Computed values

Crystal, Case, Method, Remark, Quadrupole coupling C_Q of ¹⁷O [MHz]
InGaZnO₄ in the amorphous state, "O atom (bonded to 1 In, 1 Ga and 1 Zn; to 2 In, 1 Ga and 1 Zn without the defect; 2.54 Å from the defect) at an O vacancy holding two H (charge +2; as one H on metal and a hydroxyl; the missing O was bonded to 2 In and 1 Zn; nearest metals In at 2.0 Å, In at 2.3 Å, Zn at 2.7 Å, Ga at 3.4 Å and Ga at 3.6 Å)", HSE06 on r²SCAN geometries, such values missed their lab check; a learned potential made the glass; the structure isn't a minimum in HSE06, 4.09